According to PBEsol, BaSr₃Hf₂Se₈ (space group Pm) has a heat of formation of -1.64 eV/atom.
According to HSE06, a Rb₂TeAt₆(101) slab (space group I4/m) (13.5 Å film) has a calculated energy band gap of 1.80 eV.
According to SG4, the (111) surface of Ti3Ga (space group Pm-3m) (9.2 Å film) has a surface formation energy of 2.14 J/m².
According to LDA, the Sc_La⁰ defect (site 1 of 2) in La₃Y₂ScTe₆ (space group C2/m) (36-atom cell) has a density of states N(E) averaged over approximately EF ± 0.4 eV of 0.698 states/eV per atom.